Simulation summary

Within DFT-r2SCAN, CdGa9 [Amm2] (at 2.5 gigapascals) is found to have a DOS near EF (about ±0.2 eV) of 0.359 states/eV per atom.
Within DFT-PBE, LiInOTe [Pmm2] (-2.25% (001) biaxial strain) is found to have a DOS near EF (about ±0.2 eV) of 0.278 states/eV per atom, a mean magnitude of the group velocity on the Fermi surface of 4.802 10⁵ m/s and an average in-plane normal stress (+ tensile, − compressive) of -1.018 GPa.
TaSiC2 [P3m1] (+2.25% (0001) biaxial strain, out-of-plane dimension fixed) was studied in DFT-PBEsol, where its DOS near EF (about ±0.2 eV) equals 0.205 states/eV per atom.
Au2CuIn [Pmmm] was studied in DFT-PBE, where its DOS near EF (about ±0.2 eV) equals 0.292 states/eV per atom and its mean magnitude of the group velocity on the Fermi surface equals 11.24 10⁵ m/s.
Mn4N [P-43m] was studied in DFT (LDA), where its DOS near EF (about ±0.2 eV) equals 1.261 states/eV per atom.
Within DFT-PBEsol, NaZn2Ge2 [I4/mmm] ([001] axis strained uniaxially by -1%) is found to have a DOS near EF (about ±0.2 eV) of 0.194 states/eV per atom, a strain energy of 0.792 meV atom⁻¹ and a tension-positive uniaxial stress of -1.189 GPa.
Within DFT-PBE, PrYAl4 [F-43m] (-1% (001) biaxial strain) (remark: doubtful: the cells may be in different spin or electronic states, so their differences needn't come from the stated change) is found to have a DOS near EF (about ±0.2 eV) of 1.644 states/eV per atom, a degree of spin polarisation around EF of 60.01 %, a highest spin moment of any atom of 2.022 μ_B and a strain energy of 0.105 meV atom⁻¹.
CoNiCu2 [R-3m] was studied in LAK, where its DOS near EF (about ±0.2 eV) equals 0.544 states/eV per atom, its mean magnitude of the group velocity on the Fermi surface equals 4.221 10⁵ m/s, its degree of spin polarisation around EF equals -50.98 % and its highest spin moment of any atom equals 1.953 μ_B.
Within rSCAN, NbIr [P4/mmm] is found to have a DOS near EF (about ±0.2 eV) of 0.778 states/eV per atom and a mean magnitude of the group velocity on the Fermi surface of 6.447 10⁵ m/s.
Within DFT-PBEsol, HfTa2W2C5 [Imm2] ([010] axis strained uniaxially by -1.2%) is found to have a DOS near EF (about ±0.2 eV) of 0.387 states/eV per atom, a strain energy of 3.323 meV atom⁻¹ and a tension-positive uniaxial stress of -8.550 GPa.
Within DFT-PBEsol, K2AgF4 [I4/mmm] (+1.5% biaxial strain in the (110) plane) is found to have a DOS near EF (about ±0.2 eV) of 0.384 states/eV per atom, a strain energy of 0.716 meV atom⁻¹ and an average in-plane normal stress (+ tensile, − compressive) of 0.609 GPa.
ordered PtGe0.5Si0.5 [P21/m] (+1% (001) biaxial strain) was studied in DFT-PBE, where its DOS near EF (about ±0.2 eV) equals 0.249 states/eV per atom.
PbSiPAs [R3m] (at 4 gigapascals) was studied in rev-vdW-DF2 (remark: doubtful), where its DOS near EF (about ±0.2 eV) equals 0.283 states/eV per atom.
Within DFT-PBE, SrTaNb2O6 [Amm2] (remark: doubtful) is found to have a DOS near EF (about ±0.2 eV) of 0.339 states/eV per atom.
Within DFT-PBEsol, TaRuIrCo [Pmmm] is found to have a DOS near EF (about ±0.2 eV) of 0.816 states/eV per atom and a mean magnitude of the group velocity on the Fermi surface of 4.010 10⁵ m/s.
Mn2NiAuBi2 [R3m] was studied in DFT-PBE, where its DOS near EF (about ±0.2 eV) equals 0.245 states/eV per atom, its degree of spin polarisation around EF equals 46.10 % and its highest spin moment of any atom equals 4.092 μ_B.
MgAgCu [Imma] ([010] axis strained uniaxially by -2%) was studied in DFT-PBEsol, where its DOS near EF (about ±0.2 eV) equals 0.400 states/eV per atom, its strain energy equals 1.708 meV atom⁻¹ and its tension-positive uniaxial stress equals -1.702 GPa.
NbMoS4 [R3m] (+1.6% uniaxial strain along [1-100], other dimensions held) was studied in GFN1-xTB (tight binding), where its DOS near EF (about ±0.2 eV) equals 0.759 states/eV per atom, its strain energy equals 1.865 meV atom⁻¹ and its tension-positive uniaxial stress equals 2.022 GPa.
Within PBE+SOC, cubic perovskite BaMoO3 is found to have a DOS near EF (about ±0.2 eV) of 0.374 states/eV per atom.
SnSi3CGe3 [Pmm2] (-2.4% (001) biaxial strain) was studied in DFT (LDA), where its DOS near EF (about ±0.2 eV) equals 0.144 states/eV per atom.
Within DFT-r2SCAN, hexagonal close-packed Ta is found to have a DOS near EF (about ±0.2 eV) of 1.228 states/eV per atom, a mean magnitude of the group velocity on the Fermi surface of 4.877 10⁵ m/s and an energy relative to bcc of 296.9 meV atom⁻¹.
VPtS4 [P2/m] was studied in LAK, where its DOS near EF (about ±0.2 eV) equals 0.396 states/eV per atom, its degree of spin polarisation around EF equals 66.55 % and its highest spin moment of any atom equals 1.302 μ_B.
Within DFT-r2SCAN, ordered Ta0.25Nb0.75N [C2/m] (at 5 gigapascals) is found to have a DOS near EF (about ±0.2 eV) of 0.360 states/eV per atom.
Within DFT-PBE, rock-salt ZnSe is found to have a DOS near EF (about ±0.2 eV) of 0.284 states/eV per atom, a mean magnitude of the group velocity on the Fermi surface of 4.819 10⁵ m/s and an energy difference ΔE with respect to the zincblende phase of 308.9 meV atom⁻¹.